Calculated properties

cubic diamond (carbon), O-N pair (O_{C}–N_{C}), charge state +1, C_3v symmetry by HSE06 at r²SCAN's lattice -> mean N–C distance (defect N to 3 C neighbours) 1.455 Å, mean O–C distance (defect O to 3 C neighbours) 1.505 Å
one Sn atom on free-standing graphene with a divacancy by rev-vdW-DF2 on r²SCAN+rVV10 geometries (remark: the same calculation in r2SCAN+rVV10 missed its lab check; the highest hop lies on one face, not in the crossing) -> transition-state energy for penetration relative to the free atom -1.81 eV, energy change from an adatom on the pristine sheet to the transition state for crossing the sheet -1.34 eV
monoclinic InGaZnO4 (indium gallium zinc oxide) (P2/m), Au incorporated on the Ga sublattice (Au_{Ga}), Ga and Zn ordered in rows, charge +1, spin 1/2, about Cs symmetry, nucleus: O with 2 Zn at 2.00 Å, 1 Ga at 2.10 Å and 1 Au at 2.24 Å, with the most spin by HSE -> ¹⁷O A-tensor eigenvalue of smallest magnitude 25.2 MHz, principal component of A(¹⁷O) with the second-largest magnitude 25.7 MHz, oxygen-17 hyperfine interaction tensor eigenvalue farthest from zero -236 MHz, core-polarization contribution to the ¹⁷O isotropic hyperfine coupling constant 75.4 MHz
the asymmetric 27.8° grain boundary (2 -8 7)/(-10 4 1) (Σ13) in CsCl-type RuAl by PBEsol + Landauer transport (remark: the same calculation in r2SCAN missed its lab check on pure metals' clean boundaries; a lower structure may exist; a form of nearly equal energy has another resistance) -> AR 1.40 fΩ m², average electron reflection coefficient, incident from the (2 -8 7) grain 65.9 %, average electron reflection coefficient, incident from the (-10 4 1) grain 64.8 %, ballistic Landauer conductance per unit area 0.4667 ×10¹⁵ S/m²
wurtzite AlN with Be on 16.7% of the cation sites and Ge on 16.7% of the cation sites, stress-free, one quasi-random Al32Be8Ge8N48 cell, single domain by DFT-LDA (remark: not checked against measurements) -> piezoelectric tensor component e33 1.33 C/m², piezoelectric tensor component e31 -0.52 C/m², piezoelectric tensor component e15 -0.30 C/m², substrate-clamped piezoelectric coefficient (e31,f) -0.89 C/m²
Sn substitution for Si at the Σ11 (113)[1-10] symmetric tilt GB in fluorite CoSi2, 0.94 nm² per solute atom by RPBE (remark: not checked against measurements) -> segregation energy at the most stable site, relative to a substitutional site in bulk CoSi2 (negative = favorable segregation) -0.86 eV
OH-covered Cu2O(100) (5.6 bridging OH per nm²), a model for native Cu oxide, tetrakis(dimethylamido)hafnium adsorbed on a full inhibitor layer of butylphosphonic acid (bound by BuPO3H2 + OH* → PC4H10O3* + H2O; 5.6 per nm²), less one molecule per cell,, 1.43 nm² surface unit cell by HSE06-D3(BJ)//r²SCAN+rVV10 (remark: not checked against measurements; the reference layer relaxed to a lower form) -> molecular adsorption energy, E(surface + molecule) − E(surface) − E(molecule) -0.73 eV
loss of H⁻ from InH(OH) on gas-phase electron attachment to leave neutral In(OH) by B2GP-PLYP-D3(BJ)//ωB97X-D3(BJ) (remark: not checked against measurements) -> 0 K thermochemical limit for the reaction 0.22 eV
InMe3 adsorbed on bare cubic TaN(100), distorted, adsorbed without dissociation, 0.65/nm² by r²SCAN+rVV10 (remark: the thin slab distorts; the surface is metastable, as it has a lower form; at best metastable, as a reacted form is lower in r2SCAN+rVV10) -> min. d(C–Ta), adsorbate C to surface Ta 2.67 Å, min. d(In–N), adsorbate In to surface N 2.27 Å, min. d(H–Ta), adsorbate H to surface Ta 2.27 Å, largest-magnitude change in In-C bond length on adsorption (signed) 0.063 Å
wurtzite Al0.75Sc0.25N co-doped with Si on 8.33% of cation sites and C on 8.33% of anion sites, stress-free, Al32Sc12Si4C4N44 SQS supercell, one configuration, monodomain by r²SCAN (remark: not checked against measurements) -> elastic stiffness constant C11 334 GPa, elastic stiffness constant C12 149 GPa, elastic stiffness constant C13 125 GPa, elastic stiffness constant C33 246 GPa, elastic stiffness constant C44 110 GPa
GaN (P63mc) with Ge on 2.78% of the Ga sites (1.2×10²¹ cm⁻³), periodic array of neutral dopants, at the undoped r2SCAN lattice, no spin-orbit coupling by LAK on r²SCAN geometries (remark: the same calculation in HSE06 missed its lab check) -> theoretical host band gap change from the same number of free electrons alone (jellium countercharge, no dopant atoms) -0.022 eV, increase in the optical gap ΔEg,opt (undoped host, equal electron density in jellium) 1.471 eV, optical mass of the pristine host at the same free-electron density with compensating jellium 0.459 m_0, bare plasma frequency ωp of the dopant-free host with equally many electrons in jellium 1.91 eV
a-In2O3, H atom (neighbours In at 1.84 Å (which has 6 O), In at 1.97 Å (5 O), In at 2.18 Å (5 O); nearest O at 2.38 and 2.40 Å) at an O vacancy holding two H (charge 0; as two H on metals; the missing O was bonded to 4 In; nearest metals In at 2.0 Å, In at 2.2 Å, In at 2.3 Å, In at 2.6 Å and In at 3.7 Å) by r²SCAN (remark: such values missed their lab check, which had only other elements; a learned potential made the glass) -> ²H quadrupolar coupling constant (C_Q) 0.047 MHz, asymmetry ηQ of the quadrupole coupling tensor 0.83
amorphous In-Zn oxide (In:Zn = 1:1), O atom (bonded to 2 In and 2 Zn; 3.93 Å from the defect) at interstitial H (charge +1; as a hydroxyl; nearest metals In at 2.5 Å, In at 2.6 Å, In at 2.9 Å, In at 3.2 Å and Zn at 3.2 Å) by r²SCAN (remark: such values missed their lab check; a learned potential made the glass; includes a lasting rearrangement of the glass; the sign means little, as η is near 1) -> C_Q(¹⁷O) -1.52 MHz, asymmetry ηQ of the quadrupole coupling tensor 0.90
an isolated pair of neutral Ru atoms, lowest electronic state found, relative to the separate atoms by scalar-relativistic Hartree-Fock (remark: not checked against measurements) -> interatomic potential at 0.7 Å 934.8 eV, interatomic potential at 0.8 Å 541.6 eV, interatomic potential at 0.9 Å 315.3 eV, interatomic potential at 1 Å 187.4 eV, interatomic potential at 1.1 Å 113.6 eV, interatomic potential at 1.2 Å 68.96 eV
Si vacancy near the SiO2/Si0.75Ge0.25(001) interface (Si0.75Ge0.25 strained to Si), 8.9 Å into the Si0.75Ge0.25 from interface 2, at a site bonded to 1 Ge + 3 Si, Fermi level at the VBM of Si0.75Ge0.25, against Si by r²SCAN (remark: one site in one model; not converged with the cell's size; not checked against measurements) -> formation energy of the defect with charge q = +1 3.81 eV
GaMe2(OiPr) adsorbed on hydroxylated α-Al2O3(0001), with 15.3 bridging OH per nm², coverage 0.73 per nm², intact by r²SCAN+rVV10 -> net Bader charge of the adsorbate -0.03 e, adsorbate-induced shift of the vacuum level 0.58 eV
gaseous GaCl2(AsH3)⁻, singlet, anion of: (arsine)dichlorogallium by ωB97X-D3(BJ) -> zero-point vibrational energy 0.690 eV, min. harmonic vib. freq. 46 1/cm, maximum harmonic vibrational wavenumber 2326 1/cm
loss of H⁻ from MnH(CO)2 on gas-phase electron attachment to leave neutral Mn(CO)2 by CCSD(T)//ωB97X-D3(BJ) (remark: not checked against measurements; a ground state's spin is unsure; spin-contaminated) -> 0 K thermochemical limit for the reaction 1.78 eV
the aqueous cleavage of the Al-O bond of Al(OH)2(H2O)-OSi(OH)3 (a cluster model of a silicate of Al) by HF2⁻ with NH4⁺, 3 further explicit waters, etchant at 1 mol/L, its parts already together, a path on which the metal first binds the new group by LC-ωPBE-D3(BJ)/SMD//B3LYP-D4 (remark: this method missed its lab check; includes the metal's uptake of water; the metal may hold too few waters; forms with a further bridge, which can be much lower, were left out) -> Gibbs free energy of the third intermediate (bond intact, new non-water ligand on the metal) relative to the separated reactants at 25 °C -39.8 kJ mol⁻¹, Gibbs free energy change from the separated reactants to the product complex at 25 °C -51.9 kJ mol⁻¹
a-SiCN:H with 21 at.% H (modeled as Si46N32C26H28), reaction Si-H + HF → Si-F + H2 of one molecule with one Si-H bond, at one 1.49 Å bond picked as typical, with the attacked Si bonded to H at 1.49, N at 1.80, C at 1.88 and C at 1.96 Å, and the leaving H to 1 Si by r²SCAN on r²SCAN+rVV10 geometries (remark: not checked against measurements; the glass is a bond-switching model; this glass's gap and easiest reactions may be those of defects) -> reactant complex energy with respect to the isolated molecule and the empty glass -0.40 eV
bare Mo(110), reaction [C4H4N]* + MoO2Cl2 → Cl* + [C4H4N]MoO2Cl* at a full inhibitor layer of pyrrole (bound by pyrrole → C4H4N* + ½ H2; 4.6 per nm²), 1.54 nm² cell by optB88-vdW//r²SCAN+rVV10 (remark: not checked against measurements) -> energy change of reaction from isolated reactants to adsorbed products -0.39 eV
H2F3⁻-induced splitting of Si(OSiH3)(OH)2-OSiH3 (SiO2 model cluster) at its Si–O bond under aqueous conditions, plus 3 explicit H2O, etchant conc. 1 M, proceeding associatively by r²SCAN-D4/SMD//B3LYP-D4 (remark: this method missed its lab check) -> ΔG of the reactant complex vs. separated reactants (25 °C) 0.0 kJ mol⁻¹, free energy of the Si–F bond-forming transition state TS1 relative to the isolated reactants at 25 °C 41.5 kJ mol⁻¹, Gibbs free energy of the intermediate (adduct) relative to the separated reactants at 25 °C 18.8 kJ mol⁻¹, ΔG(separated reactants → TS2) for Si–O bond cleavage with 2 transfers of H at 25 °C 28.4 kJ mol⁻¹, Gibbs free energy change from the separated reactants to the product complex at 25 °C -0.8 kJ mol⁻¹
hafnon (hafnium orthosilicate), vacancy on the Hf sublattice (V_{Hf}), charge -2, atom: Hf with 7 O at 1.96 to 2.22 Å, 3.6 Å from the defect by PBEsol ΔSCF on r²SCAN geometries (remark: such values missed their lab check, which had only other elements; the frozen core may make Hf's shifts 10 to 20% too large) -> Hf 4f XPS chemical shift relative to the defect-free host -0.70 eV
4H-carborundum, H-Mg pair (H_{i}–Mg_{Si}), 4H polytype, charge +1, spin 1, on the quasi-cubic site of Si, about Cs symmetry, nucleus: Si with 4 C at 1.85 to 1.90 Å, 3.74 Å from the atom with the most spin by HSE -> Voronoi spin population of the atom -0.002 electrons, s contribution to the site's PAW-sphere spin magnetisation -0.002 electrons, spin-up minus spin-down p occupation in the atom's PAW sphere -0.006 electrons, d-projected spin magnetization within the atom's PAW sphere 0.006 electrons
gas-phase dissociation tBu-amd → CH3CNC(CH3)3 + NtBu, parent molecule: the neutral radical of the N,N'-di-tert-butylacetamidinato ligand by r²SCAN-D4//ωB97X-D3(BJ) (remark: not checked against measurements) -> BDE at 0 K 3.00 eV
NH2O⁻-mediated Si–O bond scission in aqueous Si(CH3)3-OSi(OH)3 (a molecular model of a silylated oxide or low-dielectric-constant film), plus 3 explicit H2O, etchant conc. 1 M, proceeding associatively by B3LYP-D4/C-PCM (remark: this method missed its lab check) -> Gibbs free energy increase at 25 °C between the two points that define the ωB97M-V barrier 111.9 kJ mol⁻¹
Lu-doped wurtzite AlN with Lu on 16.7% of cation sites, (0001) film, +3% biaxial strain, one Al40Lu8N48 SQS by r²SCAN+rVV10 -> V per cation 23.21 Å³, c/a ratio 1.487, internal parameter u averaged over the cell 0.3988, σ∥ (mean in-plane stress, tensile positive) 10.0 GPa
B2 ScIr (Pm-3m), r2SCAN-relaxed structure by r²SCAN+SOC + Boltzmann transport with a constant mean free path (remark: the same calculation in r2SCAN missed its lab check) -> apparent carrier concentration from the magnitude of the mean Hall coefficient at 295 K 0.961 ×10²² cm⁻³, ratio of Hall mobility to mean free path (in nm) at 295 K 1.68 cm2/V·s
t-HfO2:Er (P42/nmc) with 6.25% Er on the cation sublattice and 1.56% charge-compensating V_O on the O sublattice, lattice-matched to the polar phase's (111) plane under -2% biaxial strain, own minimum-energy orientation, cation disorder from a single Hf30Er2O63 SQS by GGA-PBEsol (remark: not checked against measurements; the tetragonal cell is distorted, and is tetragonal only on average) -> one third of the trace of the optical dielectric tensor 5.03
the reaction TiF4* + SiCl3* → TiF3* + SiCl3F* on Si-terminated C49-TiSi2(021) (axes a < c < b) by optB88-vdW//rev-vdW-DF2 (remark: this method puts whole depositions too far uphill; the surface itself rearranges) -> energy change of the surface reaction, each species adsorbed on its own -0.38 eV
bare (0001)-oriented ruthenium surface, C atom (in C2H5; bonded to 3 H and C) of reacted EtI (split into C2H5 (on Ru) and I (on Ru)), 0.99 nm⁻² coverage by r²SCAN ΔSCF on r²SCAN+rVV10 geometries (remark: not checked against measurements; other products may be lower) -> core-level C 1s binding-energy shift (relative to C bonded to 3 H and C in gaseous EtI, after adding the adsorbate-free surface's work function) -1.68 eV, initial-state part of the C 1s shift (relative to C bonded to 3 H and C in gaseous EtI, after adding the adsorbate-free surface's work function) 1.19 eV, final-state (screening) part of the C 1s shift (relative to C bonded to 3 H and C in gaseous EtI, after adding the adsorbate-free surface's work function) -2.87 eV
wurtzite aluminium nitride, vacancy-O pair (V_{Al}–O_{N}), charge -1, spin 1/2, about C1 symmetry, nucleus: Al with 4 N at 1.87 to 1.89 Å, 1.88 Å from the atom with the most spin by DD-PBE0 on HSE06 geometries (remark: the sign means little, as η is near 1) -> aluminum-27 nuclear quadrupole coupling eQV_zz/h 3.64 MHz